DFT results

crystal	case	method	remark	adsorption energy (negative if bound) [eV]
ScCp3 adsorbed on α-cristobalite SiO2(101) with 4.9 single silanols per nm²	coverage 0.61 per nm², intact	rev-vdW-DF2//r2SCAN+rVV10	the same calculation in r2SCAN+rVV10 missed its lab check; partly dissociated, with a bond stretched by over 18%	-1.09